KTi8Al2Bi2N3 (P4/mmm) | DFT (r2SCAN) | theoretical VBM–CBM gap: 0.00 eV